compound  space group  case  method  electron work function [eV]
intermetallic La8AuZn2  No. 12  (110) surface plane, film 10.0 angstroms in thickness  mBEEF  2.8